According to HSE, hexagonal dibarium silicide in P-62m has a computed band gap of 0.00 eV. According to r2SCAN+rVV10, Mg2SnCl6 in P-31m has a computed band gap of 3.86 eV. According to HSE, monoclinic F6MoTl in C2/m has a computed band gap of 2.06 eV. According to r²SCAN, Cu3Cr3Te8 in R-3m has a computed band gap of 0.00 eV.